{"formula": "Ru4PtCu4Al3", "sg": "Cm", "case": "-2% biaxial strain in the (001) plane", "xc": "GGA-PBE", "first-shell Pt bond distance (max.) [Å]": 2.766, "out-of-plane strain normal to (001) [%]": 2.322}
{"formula": "PtPd2NiSi4", "sg": "Pm", "case": "+2.4% biaxial strain in the (100) plane", "xc": "GGA-PBE", "first-shell Pt bond distance (max.) [Å]": 2.995, "out-of-plane strain normal to (100) [%]": -1.778}
{"formula": "Fe₂PtNi₉", "sg": "Cmmm", "case": "-0.8% [100] uniaxial strain", "xc": "GGA-PBEsol", "first-shell Pt bond distance (max.) [Å]": 2.558, "mean lateral strain ε_lat [%]": 0.243}
{"formula": "Pt₃PdSi₄", "sg": "Pm", "case": "-1.5% [100] uniaxial strain", "xc": "GGA-PBEsol", "first-shell Pt bond distance (max.) [Å]": 2.919, "mean lateral strain ε_lat [%]": 0.486}
{"formula": "VPtSe₄", "sg": "C2/m", "case": "(100) plane strained biaxially by +2.4%", "xc": "PBE+D3(BJ)", "first-shell Pt bond distance (max.) [Å]": 2.550, "out-of-plane strain normal to (100) [%]": -2.514}
{"formula": "Mn₂PtNi₅", "sg": "Pmmm", "case": "+2% [100] uniaxial strain", "xc": "GGA-PBEsol", "first-shell Pt bond distance (max.) [Å]": 2.590, "mean lateral strain ε_lat [%]": -0.676}
{"formula": "Fe₂CoPtNi₄", "sg": "Pmm2", "xc": "GGA-PBEsol", "first-shell Pt bond distance (max.) [Å]": 2.569}
{"formula": "ordered PtGe₀.₅Si₀.₅", "sg": "Pmc2₁", "case": "(001) plane strained biaxially by -2%", "xc": "GGA-PBE", "first-shell Pt bond distance (max.) [Å]": 3.049, "out-of-plane strain normal to (001) [%]": 2.395}
{"formula": "Ru₇Pt₃", "sg": "Amm2", "case": "+1.2% [001] uniaxial strain", "xc": "GGA-PBEsol", "first-shell Pt bond distance (max.) [Å]": 2.821, "mean lateral strain ε_lat [%]": -0.310}
{"formula": "Ti3Pt2CuAl6", "sg": "Imm2", "case": "+1% biaxial strain in the (010) plane", "xc": "DFT-LDA", "first-shell Pt bond distance (max.) [Å]": 2.886, "out-of-plane strain normal to (010) [%]": -0.921}
{"formula": "orthorhombic platinum silicide", "case": "(100) plane strained biaxially by +2%", "xc": "GGA-PBEsol", "first-shell Pt bond distance (max.) [Å]": 2.968, "out-of-plane strain normal to (100) [%]": -1.739}
{"formula": "PdPtGe", "sg": "Pm", "case": "(010) plane strained biaxially by +0.8%", "xc": "GGA-PBE", "first-shell Pt bond distance (max.) [Å]": 2.978, "out-of-plane strain normal to (010) [%]": -1.423}